Computed values

## MgF₂ (110) surface, reaction Mg(THF)2* + 2 F* → Mg vacancy + MgF2(THF)2(g) at a top Mg atom (originally bonded to 5 F), A = 1.58 nm² per surface cell
r²SCAN+rVV10 results
remark: not checked against measurements; a state may be metastable
E_des(etch product): 4.95 eV

## disilicon dinitride oxide, Si knock-on, sinoite-type, c < b < a setting, N_3O_1 site, 200-atom supercell, 0 K, PKA direction ~3° from [1̄00], 15° from a nearest-neighbour bond direction, impact parameter 0.2 Å to the Si atom 3.1 Å ahead
r²SCAN molecular dynamics results
remark: not checked against measurements
total formation energy of the relaxed defects left by a recoil of 27.1 eV: 8.58 eV
total formation energy of the relaxed defects left by a recoil of 29.7 eV: 7.48 eV

## β-silicon nitride, substitutional Se on the N site (Se_N), site: N 2c (3-fold axis), charge state: -1, 1E20 defects/cc, w/o free-carrier scattering, directional avg.
HSE06 (partly with r²SCAN force constants) + T-matrix and Boltzmann transport results
remark: the same calculation in r2SCAN missed its lab check on dopants that give free carriers; the defect's scattering is probably a little low; may not be converged in the phonon mesh; this method makes the pure crystal's conductivity far too high
lattice thermal conductivity κL at 200 K: 103 W/mK
lattice thermal conductivity κL at 400 K: 59.2 W/mK
lattice thermal conductivity κL at 600 K: 43.7 W/mK

## amorphous SiO₂ slab bearing 4.1 OH per square nanometer of surface, band of the rock of CH3 bonded to C (mixed with the rock of CH3 bonded to N; the lower in wavenumber of 2 such; one mode per cell) at the reacting site after the step O-H* + (O)2Hf(NEtMe)2* → (O)3Hf(NEtMe)* + HNEtMe (earlier: Hf(NEtMe)4 binds at O-H and loses NEtMe as HNEtMe, then the grafted group loses NEtMe as HNEtMe to another O-H), A_cell = 1.5 nm²
r²SCAN+rVV10 results
remark: such values missed their lab check in r2SCAN+rVV10; one small patch, and a learned potential made the glass; the product may have lower forms
harm. freq.: 1104 cm-1

## transition state of the gas-phase abstraction SiH(N(CH3)2)3 + O → SiH(N(CH2)(CH3))(N(CH3)2)2 + OH, triplet channel
ωB97X-D3(BJ) results
modulus of the imaginary frequency ω‡: 162 cm-1
net Hirshfeld charge on the first reactant moiety: 0.05 e
net unpaired spin population on the atoms from the first reactant: 0.19

## bixbyite indium(III) oxide, Mg-Zr pair (Mg_In–Zr_In), lowest-energy configuration for each charge state
HSEsol results
remark: not checked against measurements
donor level (1+/0) above Ev: 0.32 eV
pressure coefficient of ε(+1/0) − EV: -7 meV/GPa
pressure coefficient of the energy separation from the (+1/0) level up to the CBM: 41 meV/GPa

## gas-phase dissociative ionization e⁻ + Nb(tBu)F4 → Nb(tBu)F3⁺ + F + 2 e⁻
r²SCAN-D4//ωB97X-D3(BJ) results
remark: not checked against measurements
thermochemical threshold at 0 K: 12.30 eV

## [Hg(SO₄)₂(H₂O)₄]²⁻ dianion in the aqueous phase, octahedral, singlet, ligand bound by 2 sulfuryl O; ligand, in any protonation state: sulfate
ωB97M-V/SMD//B3LYP-D4 with 12 explicit outer waters results
total intrinsic atomic orbital (IAO) charge on the outer waters: -0.36 e

## pristine aluminum (111) substrate, C atom (in CH2O; bonded to 2 H and O, and to Al of the surface) of the adsorbed product of the step OMe* → H2C=O* + H* (earlier: OMe is adsorbed alone), coverage = 0.91/nm2
r²SCAN+rVV10 results
remark: the product may have lower forms
r(C-H): 1.09 Å
r(C-O): 1.49 Å
adsorbate–surface C–Al bond length: 2.01 Å
z − z(top heavy atom of the adsorbate-free surface): 1.8 Å

## amorphous ternary oxide containing indium and zinc in a mole ratio of 1 to 3, Zn atom (bonded to 4 O; 1.51 Å from the defect) at an O vacancy (charge +2; the missing O was bonded to 4 Zn; nearest metals Zn at 1.5 Å, Zn at 1.9 Å, Zn at 2.8 Å, Zn at 2.9 Å and Zn at 3.0 Å)
LAK on r²SCAN geometries results
remark: such values missed their lab check; a learned potential made the glass; includes a lasting rearrangement of the glass
zinc-67 quadrupolar coupling C_Q: 27.9 MHz

## a-TiSi₂O₆, one He atom, at the minimum-energy site of one simulation cell, centre 2.98 Å from the closest atom of the guest-free glass, closest contact He···O = 2.98 Å
r²SCAN+rVV10 results
remark: not checked against measurements; a learned potential made the glass
ΔE_sol (free gas → dissolved state, negative if exothermic): -0.04 eV
solution-energy zero-point correction ΔE_ZPE: 0.01 eV

## hydrolytic cleavage of the silicon–oxygen bond of the SiO₂ model compound Si(OH)₃-OSi(OH)₃ by H₃O⁺ in aqueous acid, 6 additional explicit H₂O, etchant at 1 mol L⁻¹, associative reaction path
LC-ωPBE-D3(BJ)/SMD//B3LYP-D4 results
remark: this method missed its lab check; in ωB97M-V/SMD it lies below a neighboring minimum, so is no barrier from that side; probably too high, as the hydronium must stay beside the bond
Gibbs energy of activation Δ‡G for TS1 measured from the isolated reactants (formation of the Si-O bond, 25 °C): 59.9 kJ mol⁻¹

## aqueous-phase rupture of the Si–O linkage by HF in aluminum silicate modeled as the cluster SiF₃-OAl(OH)₂(H₂O), 3 additional explicit H₂O, etchant at 1 mol L⁻¹, associative reaction path
ωB97M-V/SMD//B3LYP-D4 results
remark: this method missed its lab check; includes the metal's uptake of water; the metal may hold too few waters; forms with a further bridge, which can be much lower, were left out
ΔG(separated reactants → reactant complex) at 25 °C: -14.4 kJ mol⁻¹
Gibbs energy of activation Δ‡G for TS1 measured from the isolated reactants (formation of the Si-F bond, 25 °C): -4.0 kJ mol⁻¹
ΔG of the first intermediate (adduct) vs. separated reactants at 25 °C: -28.9 kJ mol⁻¹
Gibbs energy ΔG of transition state 2 (transfer of hydrogen) relative to the infinitely separated reactants at 25 °C: -6.7 kJ mol⁻¹
Gibbs free energy of the second intermediate (adduct) relative to the separated reactants at 25 °C: -10.7 kJ mol⁻¹
Gibbs free energy of TS3 (Si-O bond formation) relative to the separated reactants at 25 °C: 10.1 kJ mol⁻¹

## O vacancy in the near-interface region of SiO₂ on polar-face GaN, 5.5 Å into the amorphous SiO2 from interface 2, the N face, (000-1), of GaN against SiO2, total charge 0, reaction: Si-Si + H2 → Si-H + H-Si
r²SCAN + transition-state theory with a kT/h prefactor results
remark: one path at one site in one model; may include a change elsewhere in the stack; not checked against measurements
base-10 logarithm of the zero-point-corrected forward rate in s⁻¹ at 125 °C: -11.1
base-10 logarithm of the zero-point-corrected forward rate in s⁻¹ at 400 °C: -1.1
log10 kr (s⁻¹, ZPE-corrected, T = 125 °C): -26.4
log10 kr (s⁻¹, ZPE-corrected, T = 400 °C): -10.1

## a-SiOCN (11 at.% H, Si₄₀O₄₀N₁₈C₁₀H₁₄ supercell), reaction Si-O + H2S → Si-SH + H-O of one molecule with one Si-O bond, at one 1.68 Å bond picked for a low product, with the attacked Si bonded to 2 O, 1 N and 1 C, and the leaving O to 2 Si at an angle of 153° to the bond
transition-state theory on r²SCAN+rVV10 results
remark: not checked against measurements; the glass is a bond-switching model; no tunnelling or back reaction
log10(A/s⁻¹) at 25 °C (ZPE term included in A): 11.8
common logarithm of the rate constant in s⁻¹ at T = 400 °C, given a molecule neighboring the bond: -4.1
common logarithm of the rate per bond in s⁻¹ at sorption equilibrium with 1 bar of gas at 400 °C: -6.3
log10(A/s⁻¹) at 400 °C (ZPE term included in A): 11.5
common logarithm of the rate constant in s⁻¹ at T = 900 °C, given a molecule neighboring the bond: 2.5
common logarithm of the rate per bond in s⁻¹ at sorption equilibrium with 1 bar of gas at 900 °C: -1.3

## ferroelectric orthorhombic hafnia, C-Mg pair (C_O–Mg_Hf), charge +1, spin 1/2, on the O site with 3 Hf at a mean 2.10 Å, about C1 symmetry, nucleus: O with 1 Mg at 2.03 Å and 3 Hf at 2.14 to 2.22 Å, 3.21 Å from the atom with the most spin
PBEsol on HSE06 geometries results
remark: the electron may be partly the host's own
isotropic part of the ¹⁷O hyperfine tensor: -8.50 MHz
anisotropic ¹⁷O hyperfine coupling constant b (A∥ = a + 2b): -2.09 MHz
quadrupolar coupling constant χ of oxygen-17: 1.40 MHz
atomic spin population (Voronoi partitioning): 0.020 electrons